At the r²SCAN level, InAlTe2 (R3m) shows a magnetic moment of 0.00 μ_B/atom.
At the Meep, on r2SCAN+rVV10 with the gap of HSE06 level, Pt2ThSe4 (I41/a) (gap: HSE06) shows a mask's best-focus shift between two pitches of 5.1 nm and a contrast for dense lines and spaces on the mask of 97.1 %.